Computed values

formula  case  functional  density of electronic states g(E) within roughly 0.4 eV on either side of the Fermi level [states/eV per atom]
γ-Nb5Si3  As substituting for Si, 1 in 12  rMS-RPBEl  0.609